First-principles data

| Compound | Symmetry | Case | Functional | Remark | Result | measured |
|---|---|---|---|---|---|---|
| Rb2AuCuS2 | #12 | - | HSE06 | - | theoretical density 4.155 g/cm^3; average nearest-neighbor distance ⟨dNN⟩ 2.579 Å; unit-cell edge length a 14.65 Å; unit-cell parameter b 5.068 Å; unit cell dimension c 5.334 Å; conventional-cell β 90.59 ° | - |
| CdHg2SeTe2 | I-4m2 | - | PET-OMAD-S (machine-learned potential) | - | C44 19.18 GPa; Poisson's ratio (Voigt–Reuss–Hill average) 0.360; speed of sound (longitudinal, polycrystalline) 2.901 km s⁻¹; transverse sound velocity vt of the polycrystalline aggregate 1.357 km s⁻¹; ΘD (elastic) 142.5 K | - |
| LaMo2Si2C | #123 | uniaxial [110] strain of +2.4%, laterally clamped | PBEsol | without LO-TO splitting | highest phonon wavenumber at q = 0 (without LO–TO splitting) 510 cm⁻¹ | - |
| In2Al2P3As | P3m1 | - | r2SCAN | - | lowest optical phonon frequency at Γ (imaginary shown as negative) 45.10 cm⁻¹; average high-frequency dielectric constant 8.593; directionally averaged long-wavelength refractive index 2.931 | - |
| NbHf2SiC4 | #156 | - | HISS | - | lowest optical phonon frequency at Γ (imaginary shown as negative) 59.49 cm⁻¹ | - |
| CdMg3Se3Te | #160 | - | PBEsol | - | static dielectric constant κ 8.3 | - |
| Rb2PbF2Cl2 | #139 | at the lattice parameters of Cs2PbF2Cl2 | HSE06 | - | lowest optical phonon frequency at Γ (imaginary shown as negative) -59.78 cm⁻¹ | - |
| face-centered cubic Au | - | - | r2SCAN | - | unit-cell edge length a 4.124 Å; theoretical density 18.65 g/cm^3; average nearest-neighbor distance ⟨dNN⟩ 2.916 Å; minimum first-shell distance around Au 2.916 Å; longest Au bond length in the first coordination shell 2.916 Å | a = 4.079 Å (cubic, 300 K), density 19.32 g/cm³ (cast) |
| Ga2Se2Te | #109 | -1% axial strain in the [001] direction | PBEsol | - | theoretical min. direct gap 1.744 eV | - |
| CsOsF6 | #166 | +3.6% [1-100]/[11-20] shear strain | LDA | - | lowest optical phonon frequency at Γ (imaginary shown as negative) -52.81 cm⁻¹ | - |
| Ca2Fe2OS2F2 | #139 | - | PBEsol+DMFT | - | largest screened d-shell local moment in the paramagnetic phase 3.776 μB; maximum instantaneous local moment of a d shell 3.808 μB | - |
| PdNiSi2 | #31 | - | r2SCAN | - | heat of formation -0.44 eV atom⁻¹ | - |
| Na2CdGeSe4 | I-42m | - | PBEsol | doubtful | static dielectric constant κ 15.1 | - |
| CaCdGa3 | #22 | - | vdW-DF3-opt2 | - | atomic volume 20.8 Å3/atom | - |
| Zn2PdNi | #123 | - | HISS | doubtful | density of states within about 0.2 eV of the Fermi energy 0.166 states/eV per atom; avg. Fermi velocity vF 8.762 10⁵ m/s | - |
| Rb2PdH6 | #225 | - | LDA | doubtful | hole effective mass (harmonic mean over directions) 1.808 m₀ | - |